First-principles data

β-Ga2O3 in C2/m, Fe on Ga's site next to Si on Ga's site, in its lowest form at each charge
functional: HSE06
remark: the supercell may bias an open shell's anisotropy; not checked against measurements
slope of the formation energy with tensile biaxial strain in the (001) plane (charge 0): -31 meV/%
slope of the formation energy with tensile strain under uniaxial stress along [100] (charge 0): -13 meV/%

bixbyite In2O3 in Ia-3, F on O's site next to Zn on In's site, in its lowest form at each charge
functional: r²SCAN
remark: the supercell may bias an open shell's anisotropy; not checked against measurements
slope of the formation energy with tensile biaxial strain in the (001) plane (charge +1, Fermi level at the valence band top, minimum over orientations): 21 meV/%
slope of the formation energy with tensile biaxial strain in the (001) plane (charge +1, Fermi level at the valence band top, maximum over orientations): 46 meV/%
slope of the formation energy with tensile strain under uniaxial stress along [110] (charge +1, Fermi level at the valence band top, minimum over orientations): -23 meV/%
slope of the formation energy with tensile strain under uniaxial stress along [110] (charge +1, Fermi level at the valence band top, maximum over orientations): 51 meV/%

β-Si$_3$N$_4$ in P6$_3$/m, (Ti$_{\mathrm{Si}}$–Si$_{\mathrm{N}}$) defect complex, in its lowest form at each charge
functional: r²SCAN
remark: the supercell may bias an open shell's anisotropy; not checked against measurements
slope of the formation energy with tensile biaxial strain in the (001) plane (charge 0): -343 meV/%
slope of the formation energy with tensile strain under uniaxial stress along [100] (charge 0, minimum over orientations): -127 meV/%
slope of the formation energy with tensile strain under uniaxial stress along [100] (charge 0, maximum over orientations): -85 meV/%

monoclinic HfO$_2$ in P2$_1$/c, (W$_{\mathrm{Hf}}$–Ba$_{\mathrm{Hf}}$) defect complex, in its lowest form at each charge
functional: r²SCAN
remark: the supercell may bias an open shell's anisotropy; not checked against measurements
slope of the formation energy with tensile biaxial strain in the (001) plane (charge -2, Fermi level at the valence band top): -347 meV/%
slope of the formation energy with tensile strain under uniaxial stress along [100] (charge -2, Fermi level at the valence band top): -191 meV/%

alpha-Al2O3 in R-3c, Mg on Al's site next to Mg on Al's site, in its lowest form at each charge
functional: DD-r²SCAN
remark: the spin is unsure; the supercell may bias an open shell's anisotropy; not checked against measurements
slope of the formation energy with tensile biaxial strain in the (001) plane (charge +1, Fermi level at the valence band top): -229 meV/%
slope of the formation energy with tensile strain under uniaxial stress along [100] (charge +1, Fermi level at the valence band top, minimum over orientations): -109 meV/%
slope of the formation energy with tensile strain under uniaxial stress along [100] (charge +1, Fermi level at the valence band top, maximum over orientations): -45 meV/%

rutile SnO2 in P42/mnm, Hg on Sn's site, in its lowest form at each charge
functional: r²SCAN
remark: the supercell may bias an open shell's anisotropy; not checked against measurements
slope of the formation energy with tensile biaxial strain in the (001) plane (charge -1, Fermi level at the valence band top): -64 meV/%
slope of the formation energy with tensile strain under uniaxial stress along [100] (charge -1, Fermi level at the valence band top): -13 meV/%

hexagonal La$_2$O$_3$, (V$_{\mathrm{La}}$–Zr$_{\mathrm{La}}$) defect complex, in its lowest form at each charge
functional: DD-r²SCAN
remark: the supercell may bias an open shell's anisotropy; not checked against measurements
slope of the formation energy with tensile biaxial strain in the (001) plane (charge -3, Fermi level at the valence band top): -139 meV/%
slope of the formation energy with tensile strain under uniaxial stress along [100] (charge -3, Fermi level at the valence band top, minimum over orientations): -42 meV/%
slope of the formation energy with tensile strain under uniaxial stress along [100] (charge -3, Fermi level at the valence band top, maximum over orientations): -13 meV/%